1. RbAuNpSe3 (space group Cmcm): r2SCAN+rVV10 shifted to the HSE06 gap refractive index extrapolated to infinite wavelength 2.68, electronic contribution to the dielectric constant 7.21, n(589 nm) 2.91, long-wavelength refractive-index anisotropy 0.450, double refraction for 589 nm light 0.849, threshold energy for direct absorption of 1 per micrometer 1.72 eV
2. tetragonal AlBiCl4S (space group No. 82): r2SCAN shifted to the HSE06 gap+SOC refractive index extrapolated to infinite wavelength 2.08, electronic contribution to the dielectric constant 4.32, n(589 nm) 2.19, long-wavelength refractive-index anisotropy 0.019, double refraction for 589 nm light 0.028, threshold energy for direct absorption of 1 per micrometer 2.91 eV
3. orthorhombic AgBaScTe3 (space group No. 63): r2SCAN+rVV10 shifted to the HSE06 gap refractive index extrapolated to infinite wavelength 2.97, electronic contribution to the dielectric constant 8.81, n(589 nm) 3.62, long-wavelength refractive-index anisotropy 0.153, double refraction for 589 nm light 0.559, threshold energy for direct absorption of 1 per micrometer 1.41 eV
4. TlSrAsS4 (space group P21/m): r2SCAN+rVV10 shifted to the HSE06 gap refractive index extrapolated to infinite wavelength 2.35, electronic contribution to the dielectric constant 5.54, n(589 nm) 2.49, long-wavelength refractive-index anisotropy 0.081, double refraction for 589 nm light 0.104, threshold energy for direct absorption of 1 per micrometer 3.10 eV
5. trigonal F6IrLiSr (space group No. 149): r2SCAN shifted to the HSE06 gap+SOC refractive index extrapolated to infinite wavelength 1.53, electronic contribution to the dielectric constant 2.34, n(589 nm) 1.54, long-wavelength refractive-index anisotropy 0.004, double refraction for 589 nm light 0.004, Abbe number 75
6. Y2Si2O7 (space group Pnma): r2SCAN shifted to the HSE06 gap refractive index extrapolated to infinite wavelength 1.72, electronic contribution to the dielectric constant 2.97, n(589 nm) 1.74, long-wavelength refractive-index anisotropy 0.010, double refraction for 589 nm light 0.011, Abbe number 64; vs measured: Y2Si2O7 (phase not stated): refractive index = 1.738 (at 589 nm, middle principal value)
7. monoclinic InNbO12P2S (space group No. 9): r2SCAN shifted to the HSE06 gap refractive index extrapolated to infinite wavelength 1.71, electronic contribution to the dielectric constant 2.93, n(589 nm) 1.75, long-wavelength refractive-index anisotropy 0.039, double refraction for 589 nm light 0.047, Abbe number 26
8. tetragonal F6Na2Re (space group No. 136): r2SCAN shifted to the HSE06 gap refractive index extrapolated to infinite wavelength 1.47, electronic contribution to the dielectric constant 2.15, n(589 nm) 1.48, long-wavelength refractive-index anisotropy 0.022, double refraction for 589 nm light 0.023, Abbe number 69
9. monoclinic C13H18N2O4 (space group No. 9): r2SCAN+rVV10 shifted to the HSE06 gap refractive index extrapolated to infinite wavelength 1.72, electronic contribution to the dielectric constant 2.96, n(589 nm) 1.77, long-wavelength refractive-index anisotropy 0.336, double refraction for 589 nm light 0.380, Abbe number 21
10. monoclinic C4H3FN2O2 (space group No. 14): r2SCAN+rVV10 shifted to the HSE06 gap refractive index extrapolated to infinite wavelength 1.75, electronic contribution to the dielectric constant 3.07, n(589 nm) 1.80, long-wavelength refractive-index anisotropy 0.521, double refraction for 589 nm light 0.590, Abbe number 22
11. trigonal ORb6Se2 (space group No. 164): r2SCAN+rVV10 shifted to the HSE06 gap refractive index extrapolated to infinite wavelength 1.89, electronic contribution to the dielectric constant 3.58, n(589 nm) 1.98, long-wavelength refractive-index anisotropy 0.021, double refraction for 589 nm light 0.033, threshold energy for direct absorption of 1 per micrometer 2.75 eV
12. monoclinic GePb2S4 (space group No. 14): r2SCAN shifted to the HSE06 gap+SOC refractive index extrapolated to infinite wavelength 2.80, electronic contribution to the dielectric constant 7.81, n(589 nm) 3.11, long-wavelength refractive-index anisotropy 0.163, double refraction for 589 nm light 0.248, threshold energy for direct absorption of 1 per micrometer 2.63 eV
13. monoclinic O8W3 (space group No. 13): r2SCAN+U shifted to the HSE06 gap refractive index extrapolated to infinite wavelength 2.57, electronic contribution to the dielectric constant 6.61, n(589 nm) 2.62, long-wavelength refractive-index anisotropy 0.388, double refraction for 589 nm light 0.175, threshold energy for direct absorption of 1 per micrometer 1.24 eV
14. orthorhombic O8PaTaTl2 (space group No. 65): r2SCAN shifted to the HSE06 gap refractive index extrapolated to infinite wavelength 2.19, electronic contribution to the dielectric constant 4.81, n(589 nm) 2.27, long-wavelength refractive-index anisotropy 0.213, double refraction for 589 nm light 0.225, Abbe number 21
15. monoclinic Lu2O7Zr2 (space group No. 12): r2SCAN shifted to the HSE06 gap refractive index extrapolated to infinite wavelength 1.87, electronic contribution to the dielectric constant 3.49, n(589 nm) 1.90, long-wavelength refractive-index anisotropy 0.029, double refraction for 589 nm light 0.030, Abbe number 44
16. triclinic CrO8S2 (space group No. 1): r2SCAN+U shifted to the HSE06 gap refractive index extrapolated to infinite wavelength 3.04, electronic contribution to the dielectric constant 9.24, n(589 nm) 1.30, long-wavelength refractive-index anisotropy 0.432, double refraction for 589 nm light 0.475, threshold energy for direct absorption of 1 per micrometer 0.63 eV